| formula | system | method | remark | result |
|---|---|---|---|---|
| amorphous oxide with a metal composition of In:Ga:Zn = 5:1:6 | O atom (bonded to 1 In and 3 Zn at 1.93 to 2.24 Å), defect-free, quenched sample 3 | r2SCAN meta-GGA | such values missed their lab check; a learned potential made the glass | ¹⁷O quadrupole coupling C_Q (eQV_zz/h) -2.03 MHz; EFG asymmetry parameter η 0.85 |
| substitutional S on Ni sites at the Σ3 (112)[11̄0] STGB in CsCl-structured NiAl | 4.98 solute atoms per nm² | r2SCAN meta-GGA | - | minimum S-Ni distance 2.16 Å; minimum S-Al distance 2.41 Å; S solute Bader net charge -1.52 e; Δδn (normal expansion, relative to clean GB) 0.36 Å |